Relaxed structures from a DFT study of SiMe3(NHSiMe3) adsorbed on bare rutile SnO2(110)

They can include metastable forms and reference structures, such as a clean host or a free molecule. Learned potentials proposed many of the starting structures, and made any amorphous part.

A slab (C6H19NO96Si2Sn48), relaxed in r2SCAN+rVV10 with the first 72 atoms held:
172
Lattice="11.7086 0 0 4.0184 10.9974 0 0 0 37" pbc="T T F"
O 7.163 0.916 5
O 9.784 2.749 5
O 12.405 4.582 5
O 3.318 6.415 5
O 5.939 8.248 5
O 8.56 10.081 5
Sn 5.852 0 6.164
Sn 8.473 1.833 6.164
Sn 11.095 3.666 6.164
Sn 13.716 5.498 6.164
Sn 4.628 7.331 6.164
Sn 7.25 9.164 6.164
O 9.682 0.104 6.285
O 4.644 1.728 6.286
O 12.303 1.937 6.285
O 7.265 3.561 6.286
O 3.216 3.77 6.285
O 9.886 5.394 6.286
O 5.837 5.603 6.285
O 12.507 7.226 6.286
O 8.458 7.436 6.285
O 3.42 9.059 6.286
O 11.079 9.269 6.285
O 6.041 10.892 6.286
Sn 11.706 0 6.57
Sn 2.619 1.833 6.57
Sn 5.24 3.666 6.57
Sn 7.861 5.498 6.57
Sn 10.482 7.331 6.57
Sn 13.104 9.164 6.57
O 7.163 0.916 7.616
O 9.784 2.749 7.616
O 12.405 4.582 7.616
O 3.318 6.415 7.616
O 5.939 8.248 7.616
O 8.56 10.08 7.616
O 11.706 0 8.556
O 2.619 1.833 8.556
O 5.24 3.666 8.556
O 7.861 5.499 8.556
O 10.482 7.332 8.556
O 13.103 9.165 8.556
Sn 7.163 0.916 9.634
Sn 9.784 2.749 9.634
Sn 12.405 4.582 9.634
Sn 3.317 6.415 9.634
Sn 5.939 8.248 9.634
Sn 8.56 10.081 9.634
O 9.226 0.756 9.745
O 5.099 1.077 9.744
O 11.848 2.589 9.745
O 7.72 2.91 9.744
O 2.76 4.421 9.745
O 10.341 4.743 9.744
O 5.381 6.254 9.745
O 12.962 6.576 9.744
O 8.002 8.087 9.745
O 3.875 8.409 9.744
O 10.623 9.92 9.745
O 6.496 10.242 9.744
Sn 1.308 0.916 9.898
Sn 3.929 2.749 9.898
Sn 6.551 4.582 9.898
Sn 9.172 6.415 9.898
Sn 11.793 8.248 9.898
Sn 14.414 10.081 9.898
O 11.706 0 11.166
O 2.619 1.833 11.166
O 5.24 3.666 11.166
O 7.861 5.498 11.166
O 10.482 7.331 11.166
O 13.104 9.164 11.166
O 7.182 0.941 11.729
O 9.778 2.757 11.749
O 12.375 4.573 11.73
O 3.309 6.418 11.71
O 5.935 8.253 11.713
O 8.56 10.089 11.71
Sn 5.861 0.011 12.969
Sn 13.702 5.493 12.97
Sn 4.623 7.334 12.972
Sn 7.248 9.169 12.972
O 9.647 0.158 13.149
O 4.679 1.676 13.148
Sn 8.491 1.849 13.057
O 12.264 1.989 13.148
Sn 11.072 3.656 13.057
O 3.174 3.828 13.125
O 5.793 5.665 13.122
O 12.543 7.174 13.146
O 8.414 7.498 13.124
O 3.458 9.004 13.142
O 11.039 9.328 13.124
O 6.08 10.838 13.139
Sn 11.704 0.003 13.247
Sn 2.614 1.838 13.241
O 7.299 3.517 13.172
Sn 5.235 3.671 13.238
O 9.915 5.348 13.172
Sn 7.855 5.507 13.243
Sn 10.479 7.339 13.239
Sn 13.1 9.169 13.242
O 7.153 0.893 14.329
O 12.43 4.582 14.331
O 3.328 6.412 14.307
O 5.94 8.246 14.322
O 8.558 10.069 14.306
O 9.791 2.741 14.433
O 2.607 1.842 15.26
O 5.204 3.711 15.256
O 7.805 5.577 15.265
O 10.458 7.383 15.257
O 13.096 9.17 15.261
O 4.036 10.976 15.266
Sn 7.149 0.907 16.314
Sn 12.406 4.605 16.317
Sn 3.328 6.422 16.282
Sn 5.929 8.26 16.3
Sn 8.545 10.078 16.282
O 5.101 1.02 16.52
Sn 9.772 2.762 16.535
O 7.712 2.857 16.489
O 10.384 4.734 16.471
O 13.019 6.556 16.539
O 9.172 0.797 16.566
O 11.828 2.665 16.613
O 2.742 4.497 16.581
O 5.352 6.321 16.649
O 7.949 8.141 16.642
O 3.907 8.36 16.597
O 10.553 9.961 16.591
O 6.526 10.194 16.602
Sn 1.297 0.937 16.695
Sn 3.922 2.755 16.682
Sn 6.552 4.577 16.669
Sn 9.177 6.421 16.666
Sn 11.789 8.258 16.696
Sn 14.399 10.095 16.685
O 11.687 0.014 17.873
O 2.611 1.859 17.88
O 5.268 3.631 17.87
O 7.949 5.384 17.873
O 10.503 7.291 17.874
O 13.077 9.202 17.883
H 6.508 1.655 18.429
H 12.938 4.117 18.498
H 11.687 5.527 18.538
H 7.782 0.26 18.567
H 9.08 4.019 18.688
N 9.562 3.111 18.881
C 7.209 1.069 19.039
C 12.194 4.704 19.058
H 11.725 1.129 19.72
H 6.566 0.566 19.768
H 12.802 5.198 19.823
Si 8.322 2.269 19.939
Si 11.031 3.509 19.903
H 6.471 3.871 19.885
H 1.357 2.185 20.093
C 12.014 1.993 20.323
C 7.206 3.58 20.64
H 9.701 0.387 20.779
H 7.726 4.477 20.973
H 9.992 5.421 21.078
C 9.12 1.191 21.235
H 11.934 1.727 21.377
C 10.447 4.479 21.394
H 6.658 3.165 21.491
H 8.29 0.726 21.775
H 9.743 1.697 21.968
H 9.747 3.963 22.049
H 11.332 4.728 21.986

A slab (C6H19NO96Si2Sn48), relaxed in r2SCAN+rVV10 with the first 72 atoms held:
172
Lattice="11.7086 0 0 4.0184 10.9974 0 0 0 37" pbc="T T F"
O 7.163 0.916 5
O 9.784 2.749 5
O 12.405 4.582 5
O 3.318 6.415 5
O 5.939 8.248 5
O 8.56 10.081 5
Sn 5.852 0 6.164
Sn 8.473 1.833 6.164
Sn 11.095 3.666 6.164
Sn 13.716 5.498 6.164
Sn 4.628 7.331 6.164
Sn 7.25 9.164 6.164
O 9.682 0.104 6.285
O 4.644 1.728 6.286
O 12.303 1.937 6.285
O 7.265 3.561 6.286
O 3.216 3.77 6.285
O 9.886 5.394 6.286
O 5.837 5.603 6.285
O 12.507 7.226 6.286
O 8.458 7.436 6.285
O 3.42 9.059 6.286
O 11.079 9.269 6.285
O 6.041 10.892 6.286
Sn 11.706 0 6.57
Sn 2.619 1.833 6.57
Sn 5.24 3.666 6.57
Sn 7.861 5.498 6.57
Sn 10.482 7.331 6.57
Sn 13.104 9.164 6.57
O 7.163 0.916 7.616
O 9.784 2.749 7.616
O 12.405 4.582 7.616
O 3.318 6.415 7.616
O 5.939 8.248 7.616
O 8.56 10.08 7.616
O 11.706 0 8.556
O 2.619 1.833 8.556
O 5.24 3.666 8.556
O 7.861 5.499 8.556
O 10.482 7.332 8.556
O 13.103 9.165 8.556
Sn 7.163 0.916 9.634
Sn 9.784 2.749 9.634
Sn 12.405 4.582 9.634
Sn 3.317 6.415 9.634
Sn 5.939 8.248 9.634
Sn 8.56 10.081 9.634
O 9.226 0.756 9.745
O 5.099 1.077 9.744
O 11.848 2.589 9.745
O 7.72 2.91 9.744
O 2.76 4.421 9.745
O 10.341 4.743 9.744
O 5.381 6.254 9.745
O 12.962 6.576 9.744
O 8.002 8.087 9.745
O 3.875 8.409 9.744
O 10.623 9.92 9.745
O 6.496 10.242 9.744
Sn 1.308 0.916 9.898
Sn 3.929 2.749 9.898
Sn 6.551 4.582 9.898
Sn 9.172 6.415 9.898
Sn 11.793 8.248 9.898
Sn 14.414 10.081 9.898
O 11.706 0 11.166
O 2.619 1.833 11.166
O 5.24 3.666 11.166
O 7.861 5.498 11.166
O 10.482 7.331 11.166
O 13.104 9.164 11.166
O 7.163 0.925 11.71
O 9.802 2.774 11.73
O 12.399 4.591 11.749
O 3.287 6.406 11.729
O 5.93 8.251 11.71
O 8.556 10.087 11.713
Sn 5.851 0.005 12.972
Sn 8.482 1.844 12.97
Sn 4.614 7.327 12.969
Sn 7.245 9.168 12.972
O 9.642 0.163 13.124
O 4.682 1.674 13.142
O 12.267 1.992 13.147
O 7.302 3.509 13.147
Sn 11.111 3.683 13.057
O 3.177 3.821 13.149
Sn 13.694 5.488 13.057
O 5.795 5.661 13.124
O 8.414 7.498 13.123
O 3.455 9.008 13.148
O 11.035 9.331 13.121
O 6.078 10.837 13.139
Sn 11.703 0.006 13.242
Sn 2.616 1.836 13.247
Sn 5.237 3.671 13.242
O 9.918 5.351 13.172
Sn 7.855 5.505 13.239
O 12.536 7.18 13.173
Sn 10.476 7.341 13.243
Sn 13.1 9.171 13.238
O 7.162 0.905 14.307
O 9.775 2.725 14.331
O 3.343 6.416 14.329
O 5.95 8.245 14.307
O 8.562 10.079 14.322
O 12.41 4.572 14.433
O 11.701 0.015 15.261
O 2.631 1.808 15.267
O 5.236 3.675 15.261
O 7.82 5.54 15.257
O 10.427 7.412 15.265
O 13.073 9.215 15.256
Sn 7.152 0.909 16.283
Sn 9.761 2.757 16.317
Sn 3.33 6.425 16.314
Sn 5.946 8.261 16.282
Sn 8.551 10.094 16.3
O 7.718 2.851 16.538
Sn 12.396 4.598 16.535
O 10.334 4.699 16.47
O 13.014 6.566 16.488
O 3.927 8.388 16.52
O 9.161 0.799 16.582
O 5.133 1.03 16.596
O 11.781 2.634 16.614
O 2.739 4.487 16.568
O 5.366 6.335 16.592
O 7.97 8.156 16.644
O 6.529 10.198 16.601
Sn 1.292 0.935 16.695
Sn 3.921 2.769 16.685
Sn 6.542 4.59 16.696
Sn 9.164 6.413 16.666
Sn 11.797 8.245 16.669
O 10.571 9.971 16.65
Sn 14.41 10.09 16.682
O 11.684 0.015 17.881
O 2.612 1.855 17.873
O 5.213 3.704 17.883
O 7.891 5.465 17.875
O 10.56 7.208 17.873
O 13.127 9.126 17.871
H 2.849 7.283 18.429
H 10.034 2.087 18.498
H 9.142 3.749 18.537
H 3.722 5.608 18.568
H 11.451 5.68 18.686
N 12.138 4.915 18.879
C 3.157 6.423 19.039
C 9.74 2.989 19.057
H 1.553 2.203 19.722
H 9.067 2.59 19.823
H 3.848 6.854 19.77
Si 11.262 3.671 19.901
Si 13.355 5.789 19.938
H 12.487 8.079 19.883
H 11.81 1.305 20.089
C 12.349 2.227 20.322
C 12.507 7.288 20.638
H 2.943 3.849 20.778
H 11.486 7.108 20.97
H 9.82 5.299 21.078
C 2.386 4.67 21.234
H 0.915 2.211 21.377
C 10.552 4.55 21.393
H 13.084 7.66 21.49
H 3.107 5.291 21.775
H 10.018 3.803 21.987
H 1.697 4.256 21.967
H 11.276 5.033 22.047

A slab (C6H19NO96Si2Sn48), relaxed in r2SCAN+rVV10 with the first 72 atoms held:
172
Lattice="11.7086 0 0 4.0184 10.9974 0 0 0 37" pbc="T T F"
O 7.163 0.916 5
O 9.784 2.749 5
O 12.405 4.582 5
O 3.318 6.415 5
O 5.939 8.248 5
O 8.56 10.081 5
Sn 5.852 0 6.164
Sn 8.473 1.833 6.164
Sn 11.095 3.666 6.164
Sn 13.716 5.498 6.164
Sn 4.628 7.331 6.164
Sn 7.25 9.164 6.164
O 9.682 0.104 6.285
O 4.644 1.728 6.286
O 12.303 1.937 6.285
O 7.265 3.561 6.286
O 3.216 3.77 6.285
O 9.886 5.394 6.286
O 5.837 5.603 6.285
O 12.507 7.226 6.286
O 8.458 7.436 6.285
O 3.42 9.059 6.286
O 11.079 9.269 6.285
O 6.041 10.892 6.286
Sn 11.706 0 6.57
Sn 2.619 1.833 6.57
Sn 5.24 3.666 6.57
Sn 7.861 5.498 6.57
Sn 10.482 7.331 6.57
Sn 13.104 9.164 6.57
O 7.163 0.916 7.616
O 9.784 2.749 7.616
O 12.405 4.582 7.616
O 3.318 6.415 7.616
O 5.939 8.248 7.616
O 8.56 10.08 7.616
O 11.706 0 8.556
O 2.619 1.833 8.556
O 5.24 3.666 8.556
O 7.861 5.499 8.556
O 10.482 7.332 8.556
O 13.103 9.165 8.556
Sn 7.163 0.916 9.634
Sn 9.784 2.749 9.634
Sn 12.405 4.582 9.634
Sn 3.317 6.415 9.634
Sn 5.939 8.248 9.634
Sn 8.56 10.081 9.634
O 9.226 0.756 9.745
O 5.099 1.077 9.744
O 11.848 2.589 9.745
O 7.72 2.91 9.744
O 2.76 4.421 9.745
O 10.341 4.743 9.744
O 5.381 6.254 9.745
O 12.962 6.576 9.744
O 8.002 8.087 9.745
O 3.875 8.409 9.744
O 10.623 9.92 9.745
O 6.496 10.242 9.744
Sn 1.308 0.916 9.898
Sn 3.929 2.749 9.898
Sn 6.551 4.582 9.898
Sn 9.172 6.415 9.898
Sn 11.793 8.248 9.898
Sn 14.414 10.081 9.898
O 11.706 0 11.166
O 2.619 1.833 11.166
O 5.24 3.666 11.166
O 7.861 5.498 11.166
O 10.482 7.331 11.166
O 13.104 9.164 11.166
O 7.177 0.919 11.715
O 9.799 2.751 11.733
O 12.398 4.569 11.733
O 3.31 6.404 11.714
O 5.943 8.247 11.714
O 8.559 10.076 11.714
Sn 8.486 1.839 13
Sn 11.095 3.664 13.041
Sn 13.706 5.489 12.999
Sn 4.628 7.328 12.966
Sn 7.251 9.162 12.983
Sn 9.874 10.996 12.965
O 4.684 1.669 13.126
O 7.305 3.506 13.136
O 5.798 5.658 13.14
O 12.545 7.171 13.136
O 8.418 7.492 13.143
O 3.461 9.001 13.126
O 11.041 9.324 13.14
O 6.083 10.832 13.13
O 9.647 0.156 13.154
Sn 2.624 1.828 13.244
O 12.269 1.985 13.168
Sn 5.244 3.662 13.244
O 3.179 3.821 13.154
O 9.922 5.341 13.151
Sn 7.862 5.496 13.249
Sn 10.485 7.33 13.249
Sn 13.106 9.16 13.245
Sn 4.019 10.991 13.244
O 7.142 0.913 14.306
O 3.327 6.433 14.306
O 5.936 8.251 14.324
O 8.558 10.084 14.324
O 9.767 2.752 14.367
O 12.409 4.599 14.364
O 2.661 1.783 15.264
O 5.26 3.647 15.263
O 7.849 5.509 15.269
O 10.477 7.347 15.27
O 13.115 9.139 15.264
O 4.049 10.941 15.265
Sn 7.151 0.9 16.279
Sn 3.337 6.421 16.279
Sn 5.947 8.246 16.303
Sn 8.559 10.072 16.303
Sn 9.776 2.737 16.387
Sn 12.421 4.587 16.383
O 9.166 0.768 16.494
O 11.824 2.626 16.488
O 2.77 4.482 16.494
O 5.129 1.008 16.628
O 7.726 2.829 16.57
O 10.383 4.688 16.569
O 5.357 6.309 16.598
O 13.036 6.542 16.573
O 7.968 8.136 16.61
O 3.93 8.357 16.629
O 10.58 9.961 16.598
O 6.536 10.184 16.642
Sn 1.305 0.921 16.675
Sn 3.936 2.752 16.692
Sn 6.557 4.569 16.712
Sn 9.183 6.4 16.7
Sn 11.803 8.238 16.713
Sn 14.409 10.076 16.693
O 11.665 0.067 17.878
O 2.573 1.891 17.877
O 5.229 3.67 17.889
O 7.888 5.463 17.885
O 10.506 7.296 17.886
O 13.104 9.176 17.89
H 10.404 1.842 18.492
H 13.028 3.696 18.491
H 8.669 2.215 18.938
H 9.838 3.574 18.9
H 11.644 4.861 18.94
C 9.715 2.499 19.045
H 13.341 5.435 18.951
C 12.689 4.57 19.069
H 3.327 2.694 20.209
H 14.574 10.658 20.261
H 0.846 1.554 20.515
Si 10.324 2.042 20.804
Si 12.932 3.806 20.808
H 3.649 4.302 20.845
N 12.023 2.339 20.886
H 12.968 10.984 20.899
C 10.008 0.228 21.018
C 3.028 3.414 20.976
H 9.407 4.162 21.736
H 11.332 5.414 21.843
H 8.327 2.802 22.005
H 3.247 2.989 21.958
C 9.377 3.104 22.003
H 13.003 5.927 22.035
H 14.343 10.884 22.006
C 12.341 5.057 22.052
H 9.762 2.997 23.019
H 12.355 4.643 23.063

A slab (C6H19NO96Si2Sn48), relaxed in r2SCAN+rVV10 with the first 72 atoms held:
172
Lattice="11.7086 0 0 4.0184 10.9974 0 0 0 37" pbc="T T F"
O 7.163 0.916 5
O 9.784 2.749 5
O 12.405 4.582 5
O 3.318 6.415 5
O 5.939 8.248 5
O 8.56 10.081 5
Sn 5.852 0 6.164
Sn 8.473 1.833 6.164
Sn 11.095 3.666 6.164
Sn 13.716 5.498 6.164
Sn 4.628 7.331 6.164
Sn 7.25 9.164 6.164
O 9.682 0.104 6.285
O 4.644 1.728 6.286
O 12.303 1.937 6.285
O 7.265 3.561 6.286
O 3.216 3.77 6.285
O 9.886 5.394 6.286
O 5.837 5.603 6.285
O 12.507 7.226 6.286
O 8.458 7.436 6.285
O 3.42 9.059 6.286
O 11.079 9.269 6.285
O 6.041 10.892 6.286
Sn 11.706 0 6.57
Sn 2.619 1.833 6.57
Sn 5.24 3.666 6.57
Sn 7.861 5.498 6.57
Sn 10.482 7.331 6.57
Sn 13.104 9.164 6.57
O 7.163 0.916 7.616
O 9.784 2.749 7.616
O 12.405 4.582 7.616
O 3.318 6.415 7.616
O 5.939 8.248 7.616
O 8.56 10.08 7.616
O 11.706 0 8.556
O 2.619 1.833 8.556
O 5.24 3.666 8.556
O 7.861 5.499 8.556
O 10.482 7.332 8.556
O 13.103 9.165 8.556
Sn 7.163 0.916 9.634
Sn 9.784 2.749 9.634
Sn 12.405 4.582 9.634
Sn 3.317 6.415 9.634
Sn 5.939 8.248 9.634
Sn 8.56 10.081 9.634
O 9.226 0.756 9.745
O 5.099 1.077 9.744
O 11.848 2.589 9.745
O 7.72 2.91 9.744
O 2.76 4.421 9.745
O 10.341 4.743 9.744
O 5.381 6.254 9.745
O 12.962 6.576 9.744
O 8.002 8.087 9.745
O 3.875 8.409 9.744
O 10.623 9.92 9.745
O 6.496 10.242 9.744
Sn 1.308 0.916 9.898
Sn 3.929 2.749 9.898
Sn 6.551 4.582 9.898
Sn 9.172 6.415 9.898
Sn 11.793 8.248 9.898
Sn 14.414 10.081 9.898
O 11.706 0 11.166
O 2.619 1.833 11.166
O 5.24 3.666 11.166
O 7.861 5.498 11.166
O 10.482 7.331 11.166
O 13.104 9.164 11.166
O 7.164 0.915 11.735
O 9.795 2.728 11.731
O 12.414 4.562 11.727
O 3.317 6.415 11.724
O 5.93 8.267 11.727
O 8.55 10.1 11.731
Sn 5.854 0 13.003
Sn 8.472 1.832 13.004
Sn 11.09 3.665 12.991
Sn 2.007 5.492 12.989
Sn 4.628 7.336 12.99
Sn 7.255 9.163 12.991
Sn 11.702 0.002 13.244
O 9.647 0.155 13.2
O 4.68 1.676 13.195
Sn 2.626 1.829 13.244
O 12.273 1.987 13.218
O 7.313 3.508 13.151
Sn 5.253 3.674 13.225
O 3.179 3.814 13.195
O 9.923 5.335 13.161
O 5.802 5.667 13.155
O 12.542 7.162 13.151
O 8.421 7.493 13.163
O 3.456 9.015 13.195
Sn 13.09 9.154 13.224
O 11.031 9.32 13.152
O 6.073 10.842 13.215
Sn 7.864 5.502 13.255
Sn 10.481 7.326 13.256
O 12.397 4.572 14.342
O 3.317 6.415 14.326
O 5.946 8.261 14.342
O 7.163 0.916 14.365
O 9.795 2.739 14.354
O 8.547 10.092 14.355
O 13.037 9.137 15.248
O 11.693 0.017 15.348
O 2.645 1.803 15.348
O 5.305 3.685 15.25
O 7.869 5.502 15.293
O 10.48 7.324 15.295
Sn 9.775 2.756 16.337
Sn 12.407 4.58 16.323
Sn 3.318 6.412 16.309
Sn 5.939 8.244 16.323
Sn 8.574 10.07 16.338
Sn 7.164 0.916 16.357
O 2.742 4.439 16.492
O 3.895 8.385 16.492
Sn 4.011 2.798 16.599
O 10.394 4.675 16.638
O 7.953 8.152 16.632
Sn 14.333 10.026 16.586
O 9.226 0.798 16.663
Sn 1.312 0.918 16.67
O 5.104 1.028 16.67
O 11.823 2.591 16.722
O 7.76 2.85 16.657
Sn 6.581 4.603 16.743
O 5.33 6.314 16.661
Sn 9.174 6.413 16.745
O 13.014 6.509 16.666
Sn 11.767 8.222 16.75
O 10.592 9.978 16.659
O 6.523 10.233 16.764
O 5.241 3.657 17.882
O 7.869 5.51 17.933
O 10.472 7.324 17.937
O 13.122 9.159 17.884
O 2.568 2.019 18
O 4.05 10.815 17.997
H 4.904 7.713 19.009
H 3.641 4.887 19.064
H 13.573 5.142 19.051
H 3.123 7.881 19.091
H 6.497 10.394 19.436
H 11.765 2.114 19.506
C 2.691 4.59 19.51
C 4.074 8.228 19.501
Si 4.184 10.095 19.522
Si 2.462 2.729 19.553
N 5.744 10.566 20.092
H 4.795 2.589 20.206
H 13.585 10.225 20.18
C 12.452 2.517 20.252
H 4.053 0.994 20.371
C 3.895 2.06 20.532
H 10.349 0.753 20.627
H 12.063 3.49 20.563
H 2.706 4.898 20.563
H 4.111 7.916 20.552
C 14.495 10.671 20.594
H 0.725 1.845 21.109
C 6.122 10.185 21.453
H 3.766 2.229 21.604
H 6.323 9.113 21.571
H 14.6 10.306 21.619
H 7.009 10.731 21.777
H 5.315 10.449 22.139
